First-principles data

## pristine Ru(0001), reaction Ru(tmm)(CO)3 → Ru(tmm)(CO)2* + CO* (Ru(tmm)(CO)3 = tricarbonyl(trimethylenemethane)ruthenium) at a full inhibitor layer of 1,3-diisopropylimidazol-2-ylidene (bound by IiPr → C9H15N2* + ½ H2; 1.9 per nm²), less one molecule per cell,, cell footprint 1.57 nm²
r2SCAN+rVV10 results
remark: not checked against measurements; a higher saddle may lie on the way
transition-state energy (relative to the separated reactants): -3.92 eV
activation barrier (from the adsorbed state): 0.06 eV
shift of the transition-state energy by the inhibitor (inhibited less uninhibited surface, each at its best site): 0.02 eV

## bare amorphous HfO2, reaction [C6H5N]H* + HfCl4 → [C6H5N]HfCl3* + HCl at a full inhibitor layer of aniline (bound by aniline → C6H6N* + H*; 1.7 per nm²), less one molecule per cell,, 1.19 nm² cell
optB88-vdW//r2SCAN+rVV10 results
remark: not checked against measurements; from a constrained structure, not a true saddle; one patch of a glass that a learned potential made; the reference layer relaxed to a lower form; the true top may be higher
transition-state energy (relative to the separated reactants): -1.01 eV
activation barrier (from the adsorbed state): 1.80 eV

## pristine Cu(111), reaction Ru(EtCp)2 → Ru(EtCp)* + EtCp* (Ru(EtCp)2 = bis(ethylcyclopentadienyl)ruthenium) at a full inhibitor layer of octylphosphonic acid (bound by OctPO3H2 → PC8H18O3* + ½ H2; 5.4 per nm²), less one molecule per cell,, cell footprint 1.48 nm²
optB88-vdW//r2SCAN+rVV10 results
remark: not checked against measurements; a surface atom is drawn up, over an unknown barrier; an inhibitor lifts off the surface, over an unknown barrier; from a constrained structure, not a true saddle; includes a rearrangement of the surface; the inhibitors move aside, over an unknown barrier; the reference layer relaxed to a lower form
transition-state energy (relative to the separated reactants): 3.74 eV
activation barrier (from the adsorbed state): 4.39 eV

## bare TiN(100), reaction [C3H4F3S]* + Ru(EtCp)2 → EtCp* + [C3H4F3S]Ru(EtCp) (Ru(EtCp)2 = bis(ethylcyclopentadienyl)ruthenium) at a full inhibitor layer of CF3C2H4SH (bound by CF3C2H4SH → C3H4SF3* + ½ H2; 5.6 per nm²), 1.78 nm² cell
optB88-vdW//r2SCAN+rVV10 results
remark: not checked against measurements; from a constrained structure, not a true saddle
transition-state energy (relative to the separated reactants): 11.73 eV
activation barrier (from the adsorbed state): 12.67 eV

## W(110) with a (2×1) overlayer of 0.5 ML O in threefold hollow sites, reaction Hf(NMe2)4 → C8H23HfN4* + H* (by C-H scission, on the surface's metal atoms; Hf(NMe2)4 = tetrakis(dimethylamido)hafnium) at a full inhibitor layer of butanethiol (bound by BuSH → C4H9S* + ½ H2; 5.3 per nm²), cell footprint 1.70 nm²
r2SCAN+rVV10 results
remark: not checked against measurements; from a constrained structure, not a true saddle
transition-state energy (relative to the separated reactants): 3.16 eV
activation barrier (from the adsorbed state): 3.81 eV
shift of the transition-state energy by the inhibitor (inhibited less uninhibited surface, each at its best site): 5.56 eV

## amorphous SiO2 surface bearing 4.1 OH groups per nm², reaction Mo(MeCp)(CO)2(NO) → Mo(MeCp)(CO)(NO)* + CO (Mo(MeCp)(CO)2(NO) = dicarbonyl(methylcyclopentadienyl)(nitrosyl)molybdenum) at a full inhibitor layer of (dimethylamino)trimethylsilane (bound by SiMe3(NMe2) + H* → SiC3H9* + C2H7N; 2.8 per nm²), less one molecule per cell,, cell footprint 1.45 nm²
ωB97M-V//r2SCAN+rVV10 results
remark: not checked against measurements; an unconfirmed saddle; one patch of a glass that a learned potential made; the slab has a lower form
transition-state energy (relative to the separated reactants): 0.66 eV
activation barrier (from the adsorbed state): 1.45 eV
shift of the transition-state energy by the inhibitor (inhibited less uninhibited surface, each at its best site): 0.15 eV

## amorphous WO3 surface bearing 4.1 OH groups per square nanometer, a model of the native oxide on W metal, reaction O-H* + HfCl4 → O-HfCl3* + HCl at a full inhibitor layer of butylphosphonic acid (bound by BuPO3H2 + OH* → PC4H10O3* + H2O; 1.4 per nm²), cell footprint 1.46 nm²
r2SCAN+rVV10 results
remark: not checked against measurements; one patch of a glass that a learned potential made
transition-state energy (relative to the separated reactants): -0.45 eV
activation barrier (from the adsorbed state): 0.76 eV
shift of the transition-state energy by the inhibitor (inhibited less uninhibited surface, each at its best site): 0.38 eV
reaction energy (from the separated reactants to the adsorbed products): -1.14 eV
reaction energy (from the separated reactants to the separated products): -0.79 eV

## amorphous Al2O3 surface bearing 7.2 OH groups per nm², reaction MoCl5 → MoCl4* + Cl* at a full inhibitor layer of phenylphosphonic acid (bound by PhPO3H2 + OH* → PC6H6O3* + H2O; 3.6 per nm²), cell footprint 1.11 nm²
optB88-vdW//r2SCAN+rVV10 results
remark: not checked against measurements; a higher saddle may lie on the way; an unconfirmed saddle; one patch of a glass that a learned potential made; the slab has a lower form
transition-state energy (relative to the separated reactants): 1.91 eV
activation barrier (from the adsorbed state): 2.94 eV
shift of the transition-state energy by the inhibitor (inhibited less uninhibited surface, each at its best site): 3.49 eV

## Ru(0001) surface covered by disordered RuO2 with 3.8 OH/nm² (Ru native-oxide model), reaction Ru(chd)(CO)3 → Ru(chd)(CO)2* + CO (Ru(chd)(CO)3 = tricarbonyl(1,3-cyclohexadiene)ruthenium), cell footprint 1.57 nm²
rev-vdW-DF2//r2SCAN+rVV10 results
remark: r2SCAN+rVV10 missed its lab check on barriers; a structure isn't fully relaxed; its electronic state is in doubt; one patch of a glass that a learned potential made; other bonds change too
transition-state energy (relative to the separated reactants): 0.07 eV
largest barrier from a minimum on the path itself: 1.19 eV

## clean NiAl(110), reaction Hf(NMe2)4 → C8H23HfN4* + H* (by C-H scission; Hf(NMe2)4 = tetrakis(dimethylamido)hafnium) at a full inhibitor layer of butanethiol (bound by BuSH → C4H9S* + ½ H2; 6.5 per nm²), less one molecule per cell,, cell footprint 0.92 nm²
optB88-vdW//r2SCAN+rVV10 results
remark: not checked against measurements; a lower path may exist; a surface atom is drawn up, over an unknown barrier; from a constrained structure, not a true saddle; the reference layer relaxed to a lower form
transition-state energy (relative to the separated reactants): 3.38 eV
activation barrier (from the adsorbed state): 4.51 eV
shift of the transition-state energy by the inhibitor (inhibited less uninhibited surface, each at its best site): 4.62 eV

## pristine Mo(110), reaction Ru(cymene)(chd) → C16H21Ru* + H* (by C-H scission; Ru(cymene)(chd) = (1,3-cyclohexadiene)(p-cymene)ruthenium), cell footprint 1.12 nm²
optB88-vdW//r2SCAN+rVV10 results
remark: r2SCAN+rVV10 missed its lab check on barriers; crowded by its periodic images
transition-state energy (relative to the separated reactants): -2.87 eV